DFT (PBEsol) gives InAgNiAu (space group F222) a density of states N(E) averaged over approximately E<sub>F</sub> ± 0.4 eV of 0.520 states/eV per atom, a highest zone-center phonon frequency of the computed cell of 193.3 cm⁻¹ and a mixing energy relative to AuAg<sub>2</sub>In and AuNi<sub>2</sub>In in the I-4m2 structure of 62.41 meV per atom.
DFT (PBEsol) gives Pb<sub>5</sub>SnC<sub>2</sub> (space group I-4) a density of states N(E) averaged over approximately E<sub>F</sub> ± 0.4 eV of 0.305 states/eV per atom and a highest zone-center phonon frequency of the computed cell of 429.6 cm⁻¹.
r2SCAN+rVV10 gives SnSiGe2 (space group Pm) a density of states N(E) averaged over approximately E<sub>F</sub> ± 0.4 eV of 0.045 states/eV per atom.
LAK predicts that HfNb2C3 (space group P-3m1) has a density of states N(E) averaged over approximately E<sub>F</sub> ± 0.4 eV of 0.260 states/eV per atom.
r2SCAN meta-GGA gives Co<sub>2</sub>VNbTi<sub>8</sub> (space group I4/mmm) (+3% (001) biaxial strain, out-of-plane dimension fixed) a density of states N(E) averaged over approximately E<sub>F</sub> ± 0.4 eV of 1.572 states/eV per atom.
DFT (PBEsol) predicts that Co<sub>3</sub>ScLu<sub>2</sub>C<sub>6</sub> (space group C2) has a density of states N(E) averaged over approximately E<sub>F</sub> ± 0.4 eV of 0.429 states/eV per atom, a Voigt–Reuss–Hill shear modulus of 107.5 GPa, a VRH-averaged elastic modulus E of 272.0 GPa, a highest zone-center phonon frequency of the computed cell of 1343 cm⁻¹, a mixing energy relative to ScCoC<sub>2</sub> and LuCoC<sub>2</sub> in the Amm2 structure of 6.427 meV per atom and a Hill-averaged Poisson ratio of 0.265.
SG4 predicts that ScY<sub>2</sub> (space group Cmcm) (at the lattice parameters of La<sub>2</sub>Sc) has a density of states N(E) averaged over approximately E<sub>F</sub> ± 0.4 eV of 1.816 states/eV per atom.
LDA (VWN) predicts that MoSi<sub>5</sub>C<sub>6</sub> (space group P3m1) has a density of states N(E) averaged over approximately E<sub>F</sub> ± 0.4 eV of 0.185 states/eV per atom.
r2SCAN meta-GGA gives Cu<sub>2</sub>Co<sub>2</sub>NiTa (space group Imm2) a density of states N(E) averaged over approximately E<sub>F</sub> ± 0.4 eV of 0.787 states/eV per atom, an electron spin polarization in an energy window around E<sub>F</sub> of -37.77 %, a highest zone-center phonon frequency of the computed cell of 423.7 cm⁻¹, a largest local spin magnetic moment μ<sub>spin</sub> of 1.457 μB and a mixing energy relative to TaNiCu<sub>4</sub> and TaNiCo<sub>4</sub> in the F-43m structure of 67.03 meV per atom.
DFT-LDA predicts that In<sub>2</sub>AlNb<sub>6</sub>C<sub>3</sub> (space group Cm) has a density of states N(E) averaged over approximately E<sub>F</sub> ± 0.4 eV of 0.389 states/eV per atom.
DFT (PBEsol) predicts that AlTiCo<sub>10</sub> (space group Imm2) has a density of states N(E) averaged over approximately E<sub>F</sub> ± 0.4 eV of 1.189 states/eV per atom, an electron spin polarization in an energy window around E<sub>F</sub> of -41.44 %, a Voigt–Reuss–Hill shear modulus of 91.95 GPa, a VRH-averaged elastic modulus E of 242.0 GPa, a highest zone-center phonon frequency of the computed cell of 366.0 cm⁻¹ and a largest local spin magnetic moment μ<sub>spin</sub> of 1.325 μB.
r2SCAN+SOC gives B<sub>5</sub>N<sub>2</sub>SbPAs (space group Cm) a density of states N(E) averaged over approximately E<sub>F</sub> ± 0.4 eV of 0.050 states/eV per atom.